DFT results

According to HSE, tetragonal Ga4Ti2Ca in I4/mmm, #139 has a stiffness matrix element C33 of 121.3 GPa, a stiffness matrix element C44 of 54.86 GPa, a VRH Poisson's ratio of 0.254, a polycrystalline longitudinal sound velocity of 5.377 km/s, a transverse acoustic velocity vT in polycrystalline form of 3.090 km/s and an elastic Debye temperature θD of 390.5 K.
At the GGA-PBEsol level, tetragonal Ga2AsBi in I-42d, #122 shows a stiffness matrix element C33 of 79.57 GPa, a stiffness matrix element C44 of 37.59 GPa and a VRH Poisson's ratio of 0.267.
At the GGA-PBEsol level, tetragonal ordered Sr2.5Ca0.5Zn2 in P4/mmm, #123 shows a stiffness matrix element C33 of 40.58 GPa, a stiffness matrix element C44 of 18.16 GPa, a VRH Poisson's ratio of 0.233, a polycrystalline longitudinal sound velocity of 3.384 km/s, a transverse acoustic velocity vT in polycrystalline form of 1.997 km/s and an elastic Debye temperature θD of 209.0 K.
At the r²SCAN level, tetragonal Al2S2Se in I41md, #109 shows a stiffness matrix element C33 of 56.23 GPa, a stiffness matrix element C44 of 24.45 GPa, a VRH Poisson's ratio of 0.219, a polycrystalline longitudinal sound velocity of 4.868 km/s, a transverse acoustic velocity vT in polycrystalline form of 2.921 km/s and an elastic Debye temperature θD of 331.4 K.
According to GGA-PBEsol, Hf3Ru2Ni in P4/mmm has a stiffness matrix element C33 of 271.6 GPa, a stiffness matrix element C44 of 73.97 GPa, a VRH Poisson's ratio of 0.322, a polycrystalline longitudinal sound velocity of 4.674 km/s, a transverse acoustic velocity vT in polycrystalline form of 2.396 km/s and an elastic Debye temperature θD of 315.8 K.
At the GGA-PBEsol level, Ti5V7 in P-3m1 shows a stiffness matrix element C33 of 181.9 GPa, a stiffness matrix element C44 of 5.27 GPa, a VRH Poisson's ratio of 0.471, a polycrystalline longitudinal sound velocity of 5.360 km/s, a transverse acoustic velocity vT in polycrystalline form of 1.244 km/s and an elastic Debye temperature θD of 173.1 K.
According to r²SCAN, tetragonal Au4Sc in I4/m, #87 has a stiffness matrix element C33 of 185.7 GPa, a stiffness matrix element C44 of 65.15 GPa, a VRH Poisson's ratio of 0.358, a polycrystalline longitudinal sound velocity of 3.611 km/s, a transverse acoustic velocity vT in polycrystalline form of 1.697 km/s and an elastic Debye temperature θD of 218.1 K.
At the GGA-PBEsol level, trigonal Al4Mo3Ti5N4 in P3m1, #156 shows a stiffness matrix element C33 of 324.0 GPa, a stiffness matrix element C44 of 141.2 GPa and a VRH Poisson's ratio of 0.226.
At the HSE level, TiZnIn2 in P4/mmm shows a stiffness matrix element C33 of 166.8 GPa, a stiffness matrix element C44 of 48.70 GPa and a VRH Poisson's ratio of 0.260.
At the GGA-PBEsol level, LaAlGe2 in P-3m1 shows a stiffness matrix element C33 of 116.7 GPa, a stiffness matrix element C44 of 49.03 GPa, a VRH Poisson's ratio of 0.328, a polycrystalline longitudinal sound velocity of 4.380 km/s, a transverse acoustic velocity vT in polycrystalline form of 2.214 km/s and an elastic Debye temperature θD of 262.2 K.
According to GGA-PBEsol, Co5InAl4 in P4/mmm has a stiffness matrix element C33 of 278.3 GPa, a stiffness matrix element C44 of 131.4 GPa, a VRH Poisson's ratio of 0.248, a polycrystalline longitudinal sound velocity of 6.779 km/s, a transverse acoustic velocity vT in polycrystalline form of 3.924 km/s and an elastic Debye temperature θD of 567.8 K.
According to GGA-PBEsol, rhombohedral Al3PtW2 in R-3m, #166 has a stiffness matrix element C33 of 476.2 GPa, a stiffness matrix element C44 of 121.5 GPa, a VRH Poisson's ratio of 0.247, a polycrystalline longitudinal sound velocity of 5.545 km/s, a transverse acoustic velocity vT in polycrystalline form of 3.215 km/s and an elastic Debye temperature θD of 435.4 K.
At the HSE level, CaLaSe2 in P4/mmm shows a stiffness matrix element C33 of 145.8 GPa, a stiffness matrix element C44 of 24.29 GPa and a VRH Poisson's ratio of 0.259.
At the GGA-PBEsol level, rhombohedral Co5Rh2 in R-3m, #166 shows a stiffness matrix element C33 of 454.0 GPa, a stiffness matrix element C44 of 102.3 GPa, a maximum site-projected spin moment of 1.793 Bohr magnetons, a VRH Poisson's ratio of 0.281, a polycrystalline longitudinal sound velocity of 6.283 km/s and a transverse acoustic velocity vT in polycrystalline form of 3.466 km/s.
According to GGA-PBEsol, V4Al5 in I4/mmm has a stiffness matrix element C33 of 190.8 GPa, a stiffness matrix element C44 of 68.57 GPa, a VRH Poisson's ratio of 0.303, a polycrystalline longitudinal sound velocity of 7.163 km/s, a transverse acoustic velocity vT in polycrystalline form of 3.805 km/s and an elastic Debye temperature θD of 524.0 K.
At the BEEF-vdW level, tetragonal Ru2SrGeP in I4mm, #107 shows a stiffness matrix element C33 of 76.03 GPa, a stiffness matrix element C44 of 54.95 GPa and a VRH Poisson's ratio of 0.202.
According to GGA-PBEsol, tetragonal W2SrBaO8 in I-4m2, #119 has a stiffness matrix element C33 of 140.2 GPa, a stiffness matrix element C44 of 17.21 GPa, a VRH Poisson's ratio of 0.363, a polycrystalline longitudinal sound velocity of 3.901 km/s, a transverse acoustic velocity vT in polycrystalline form of 1.809 km/s and an elastic Debye temperature θD of 232.2 K.
At the GGA-PBEsol level, rhombohedral Al3Cu4 in R-3, #148 shows a stiffness matrix element C33 of 284.2 GPa, a stiffness matrix element C44 of 34.98 GPa and a VRH Poisson's ratio of 0.374.
According to r²SCAN, tetragonal SnTiPb2O6 in P4/mmm, #123 has a stiffness matrix element C33 of 303.9 GPa, a stiffness matrix element C44 of 95.79 GPa, a VRH Poisson's ratio of 0.275, a polycrystalline longitudinal sound velocity of 5.958 km/s, a transverse acoustic velocity vT in polycrystalline form of 3.319 km/s and an elastic Debye temperature θD of 469.0 K.
At the GGA-PBEsol level, hexagonal Cu6TaTi2 in P6/mmm, #191 shows a stiffness matrix element C33 of 303.9 GPa, a stiffness matrix element C44 of 52.66 GPa, a VRH Poisson's ratio of 0.300, a polycrystalline longitudinal sound velocity of 5.391 km/s, a transverse acoustic velocity vT in polycrystalline form of 2.879 km/s and an elastic Debye temperature θD of 407.6 K.
According to GGA-PBEsol, La2Ni2Ag in P4/mbm has a stiffness matrix element C33 of 112.9 GPa, a stiffness matrix element C44 of 28.39 GPa, a VRH Poisson's ratio of 0.362, a polycrystalline longitudinal sound velocity of 3.557 km/s, a transverse acoustic velocity vT in polycrystalline form of 1.654 km/s and an elastic Debye temperature θD of 201.9 K.
At the GGA-PBEsol level, trigonal Ni2YCaAs2 in P-3m1, #164 shows a stiffness matrix element C33 of 116.2 GPa, a stiffness matrix element C44 of 45.33 GPa and a VRH Poisson's ratio of 0.278.
At the GGA-PBEsol level, tetragonal ordered Hf0.25Zr0.75N in P4/mmm, #123 shows a stiffness matrix element C33 of 596.9 GPa, a stiffness matrix element C44 of 127.0 GPa, a VRH Poisson's ratio of 0.248, a polycrystalline longitudinal sound velocity of 7.398 km/s, a transverse acoustic velocity vT in polycrystalline form of 4.281 km/s and an elastic Debye temperature θD of 623.2 K.
According to DFT-LDA, SnTe2 in P42/nmc (remark: doubtful: it relaxed to a cell whose proportions differ from the given one's by over 8%) has a stiffness matrix element C33 of 37.13 GPa, a stiffness matrix element C44 of 7.94 GPa and a VRH Poisson's ratio of 0.382.